Relaxed structures from a DFT study of the gas-phase protolysis Mo(N(CH3)2)4 + HCOOH → Mo(N(CH3)2)3(HCOO) + HN(CH3)2

They can include metastable forms and fragments. Learned potentials proposed many of the starting structures.

A free molecule (7 C, 19 H, 1 Mo, 3 N and 2 O atoms, singlet), relaxed in ωB97X-D3(BJ):
32
pbc="F F F"
Mo -0.057 -0.413 -0.437
C 2.656 -1.102 0.491
H 3.237 -1.749 -0.192
H 3.373 -0.56 1.135
H 2.033 -1.744 1.13
N 1.817 -0.17 -0.25
C 2.594 0.657 -1.163
H 1.925 1.309 -1.743
H 3.175 0.037 -1.87
H 3.307 1.294 -0.607
C -2.004 -1.481 1.585
H -2.681 -0.74 2.053
H -1.912 -2.334 2.283
H -2.467 -1.842 0.658
N -0.696 -0.906 1.308
C -0.093 -0.358 2.515
H 0.083 -1.153 3.265
H 0.871 0.117 2.286
H -0.747 0.401 2.986
C -2.116 1.595 -1.305
H -2.083 2.348 -2.115
H -2.779 1.99 -0.511
H -2.559 0.675 -1.706
N -0.777 1.333 -0.798
C -0.196 2.528 -0.2
H -0.082 3.331 -0.953
H 0.795 2.308 0.221
H -0.834 2.925 0.613
O 0.26 -1.835 -1.96
C -0.972 -2.098 -2.194
H -1.211 -2.843 -2.978
O -1.859 -1.519 -1.546

A free molecule (7 C, 19 H, 1 Mo, 3 N and 2 O atoms, triplet), relaxed in ωB97X-D3(BJ):
32
pbc="F F F"
Mo 0.06 0.048 0.682
C 2.258 0.642 -1.321
H 2.206 0.099 -2.285
H 3.319 0.901 -1.144
H 1.692 1.576 -1.412
N 1.748 -0.161 -0.223
C 2.587 -1.323 0.032
H 2.659 -1.966 -0.866
H 3.612 -1.017 0.312
H 2.182 -1.923 0.859
C -0.998 -2.685 0.437
H -1.843 -3.12 1.003
H -0.881 -3.267 -0.497
H -0.091 -2.814 1.044
N -1.232 -1.278 0.149
C -2.422 -1.079 -0.66
H -2.305 -1.51 -1.673
H -2.65 -0.011 -0.754
H -3.292 -1.574 -0.188
C -0.889 1.66 -1.704
H -0.638 0.693 -2.166
H -0.276 2.441 -2.2
H -1.948 1.886 -1.946
N -0.66 1.621 -0.278
C -0.942 2.888 0.366
H -0.305 3.702 -0.037
H -0.764 2.823 1.449
H -1.996 3.195 0.213
O 0.754 -1.166 2.621
C 0.463 -0.126 3.238
H 0.582 -0.054 4.337
O 0.013 0.901 2.612

The products' complex (9 C, 26 H, 1 Mo, 4 N and 2 O atoms, singlet), relaxed in ωB97X-D3(BJ):
42
pbc="F F F"
Mo -0.182 -0.383 0.091
C -2.803 0.886 0.311
H -3.066 1.354 1.279
H -3.019 -0.189 0.375
H -3.466 1.314 -0.465
N -1.403 1.109 -0.018
C -1.095 2.514 -0.156
H -1.335 3.063 0.776
H -0.027 2.661 -0.361
H -1.675 2.991 -0.971
C 2.371 -0.642 1.582
H 2.732 -0.004 2.411
H 1.762 -1.454 1.999
H 3.257 -1.091 1.095
N 1.589 0.139 0.629
C 2.381 1.231 0.099
H 3.338 0.879 -0.331
H 2.631 1.952 0.901
H 1.827 1.771 -0.679
C -0.592 -0.144 3.027
H -0.06 0.784 2.772
H -0.028 -0.657 3.831
H -1.581 0.128 3.446
N -0.727 -0.984 1.849
C -1.404 -2.225 2.167
H -2.417 -2.042 2.577
H -1.513 -2.853 1.275
H -0.845 -2.805 2.929
C 1.765 -0.426 -2.664
H 2.484 0.366 -2.417
H 1.82 -0.609 -3.752
H 2.043 -1.338 -2.122
N 0.416 -0.005 -2.252
C 0.015 1.237 -2.922
H -1.035 1.45 -2.688
H 0.63 2.072 -2.56
H 0.139 1.17 -4.019
O -1.589 -1.788 -1.073
C -0.681 -2.659 -1.135
H -0.877 -3.635 -1.623
O 0.458 -2.42 -0.649
H -0.236 -0.718 -2.566

The reactants' complex (9 C, 26 H, 1 Mo, 4 N and 2 O atoms, singlet), relaxed in ωB97X-D3(BJ):
42
pbc="F F F"
Mo 0.129 -0.076 0.397
C -0.014 -1.572 -2.141
H 1.07 -1.378 -2.109
H -0.348 -1.517 -3.192
H -0.196 -2.6 -1.775
N -0.716 -0.579 -1.322
C -2.16 -0.83 -1.3
H -2.587 -0.745 -2.314
H -2.389 -1.841 -0.914
H -2.654 -0.09 -0.65
C 2.448 1.295 -0.849
H 3.343 0.874 -1.347
H 2.721 2.298 -0.466
H 1.669 1.424 -1.615
N 1.98 0.419 0.212
C 2.938 0.298 1.298
H 2.525 -0.332 2.101
H 3.197 1.284 1.731
H 3.88 -0.168 0.949
C 0.953 -2.751 1.388
H 0.505 -3.671 0.967
H 1.806 -2.462 0.757
H 1.341 -3.002 2.395
N -0.009 -1.663 1.454
C -1.195 -2.007 2.222
H -0.94 -2.211 3.28
H -1.913 -1.173 2.199
H -1.697 -2.909 1.822
C -0.723 1.568 2.724
H -1.73 1.781 3.132
H -0.066 2.414 3.005
H -0.344 0.66 3.217
N -0.772 1.374 1.285
C -1.207 2.567 0.577
H -2.254 2.822 0.832
H -1.157 2.41 -0.511
H -0.581 3.446 0.825
O -1.604 0.43 -4.442
C -1.085 1.445 -4.043
H -1.004 2.365 -4.659
O -0.544 1.628 -2.848
H -0.617 0.777 -2.272
